1. Mg4B6O13 in I-43m: DFT (r2SCAN) theoretical density 2.94 g/cm³, decomposition energy (negative if stable) 19 meV atom⁻¹, E_coh 6.29 eV/atom
2. Cs3Na2Ti8O18 in Pm: DFT (r2SCAN) theoretical density 3.89 g/cm³, E_coh 5.99 eV/atom, N(EF) 0.114 per eV per atom
3. CsPt5Ga8 in P4/mmm: DFT (r2SCAN) theoretical density 9.64 g/cm³, decomposition energy (negative if stable) 63 meV atom⁻¹, E_coh 4.25 eV/atom, N(EF) 0.36 per eV per atom
4. MgPt2Cu in P4/mmm: DFT (r2SCAN) theoretical density 13.83 g/cm³, decomposition energy (negative if stable) -2 meV atom⁻¹, E_coh 4.82 eV/atom, N(EF) 0.41 per eV per atom
5. RbGaSe3 in C2/m: r2SCAN+rVV10 theoretical density 4.23 g/cm³, decomposition energy (negative if stable) 59 meV atom⁻¹, E_coh 3.25 eV/atom
6. CaC3H3Br2 in P-3: DFT (r2SCAN) theoretical density 2.66 g/cm³, decomposition energy (negative if stable) 36 meV atom⁻¹, E_coh 4.68 eV/atom
7. La3SnN in R-3m: DFT-PBEsol theoretical density 7.12 g/cm³, decomposition energy (negative if stable) 30 meV atom⁻¹, N(EF) 0.84 per eV per atom
8. Co3BeGe2 in P-6m2, spin polarization neglected: DFT (r2SCAN) theoretical density 7.28 g/cm³, E_coh 4.22 eV/atom, N(EF) 0.97 per eV per atom
9. Cs2Zr7Ta2C6Bi4 in P-1: DFT (r2SCAN) theoretical density 7.71 g/cm³, decomposition energy (negative if stable) 76 meV atom⁻¹, E_coh 6.07 eV/atom, N(EF) 0.39 per eV per atom
10. WSeS in Pnma: DFT (r2SCAN) theoretical density 7.92 g/cm³, decomposition energy (negative if stable) 0 meV atom⁻¹, E_coh 5.24 eV/atom
11. Cs2Ge2SiO7 in Pmn2_1: r2SCAN+rVV10 theoretical density 4.48 g/cm³, decomposition energy (negative if stable) 47 meV atom⁻¹, E_coh 5.09 eV/atom
12. RbBa2O(PO4) in I4/mcm: DFT (r2SCAN) theoretical density 5.08 g/cm³, decomposition energy (negative if stable) 51 meV atom⁻¹, E_coh 5.30 eV/atom
13. NaLa3Ga4 in Pmmn: r2SCAN+rVV10 theoretical density 5.44 g/cm³, decomposition energy (negative if stable) 33 meV atom⁻¹, E_coh 3.86 eV/atom, N(EF) 0.51 per eV per atom
14. FeCoB8 in Pmn2_1: DFT (r2SCAN) theoretical density 4.66 g/cm³, decomposition energy (negative if stable) 51 meV atom⁻¹, E_coh 5.95 eV/atom, N(EF) 0.15 per eV per atom
15. Sr9Ti4O17 in I4/mmm: DFT (r2SCAN) theoretical density 4.99 g/cm³, decomposition energy (negative if stable) 5 meV atom⁻¹, E_coh 6.08 eV/atom
16. AcCo2Si2 in P4/nmm: DFT (r2SCAN) theoretical density 7.80 g/cm³, decomposition energy (negative if stable) 143 meV atom⁻¹, E_coh 4.90 eV/atom, N(EF) 0.79 per eV per atom
17. In2AlN3 in Cmc2_1: DFT (r2SCAN) theoretical density 6.08 g/cm³, decomposition energy (negative if stable) 12 meV atom⁻¹, E_coh 4.39 eV/atom
18. Li3Tl3Cu2In2S10 in C2: DFT (r2SCAN) theoretical density 4.79 g/cm³, decomposition energy (negative if stable) 9 meV atom⁻¹, E_coh 3.37 eV/atom
19. indium in Pm-3n: r2SCAN+rVV10 theoretical density 7.23 g/cm³, decomposition energy (negative if stable) 49 meV atom⁻¹, E_coh 2.60 eV/atom, N(EF) 0.44 per eV per atom [expt.: In (I4/mmm): cohesive energy 2.52 eV per atom (0 K); In (face-centred tetragonal, I4/mmm): density 7.31 g/cm³ (293 K)]
20. KNi2GaO6 in P-31m: r2SCAN+U theoretical density 4.01 g/cm³, decomposition energy (negative if stable) 38 meV atom⁻¹
21. AuIn2 in Fm-3m: DFT-PBEsol theoretical density 10.13 g/cm³, decomposition energy (negative if stable) -53 meV atom⁻¹, N(EF) 0.34 per eV per atom [expt.: density 10.3 g/cm³]
22. Ca3PbSe4 in P2/c: DFT (r2SCAN) theoretical density 4.93 g/cm³, decomposition energy (negative if stable) 17 meV atom⁻¹, E_coh 4.30 eV/atom
23. Co24TaSe50 in P-3m1: r2SCAN+rVV10 theoretical density 6.80 g/cm³, decomposition energy (negative if stable) 59 meV atom⁻¹, E_coh 3.84 eV/atom, N(EF) 0.48 per eV per atom
24. titanium silicon carbide in P6_3/mmc: DFT (r2SCAN) theoretical density 4.51 g/cm³, decomposition energy (negative if stable) -9 meV atom⁻¹, E_coh 6.59 eV/atom, N(EF) 0.36 per eV per atom [expt.: density 4.52 g/cm³ (theoretical (X-ray) density)]